Computed values

Cu$_3$TaSe$_2$S$_2$ [Cmm2, No. 35] by r²SCAN → polaron mass for holes 0.88 m_0
KP$_4$N$_7$ [Pnma, No. 62] by r²SCAN → polaron mass for holes 8.4 m_0
chalcopyrite MgSiP$_2$ by r²SCAN → polaron mass for holes 0.54 m_0
CuAuGa$_2$Te$_4$ [I-4, No. 82] by r2SCAN+rVV10 and r2SCAN → polaron mass for holes 0.39 m_0
Sr3CoInO6 [R-3c] by r2SCAN+U → polaron mass for holes 10 m_0
NbPtGa [F-43m] by r²SCAN → polaron mass for holes 0.33 m_0
LiB$_{13}$C$_2$ [Imma, No. 74] by r²SCAN → polaron mass for holes 1.9 m_0
ZnGa$_2$SiAs$_4$ [I-42m, No. 121] by r²SCAN → polaron mass for holes 0.36 m_0
6H-ZnSe [P63mc] by r²SCAN → polaron mass for holes 1.1 m_0
Ag$_3$CuIn$_4$Te$_8$ [P-4, No. 81] by r2SCAN+rVV10 and r2SCAN → polaron mass for holes 0.46 m_0
Cd4SeS3 [R3m] by r2SCAN+rVV10 and r2SCAN → polaron mass for holes 1.3 m_0
Ba2Ag2SeS2 [C2/m] by r2SCAN+rVV10 and r2SCAN → polaron mass for holes 1.3 m_0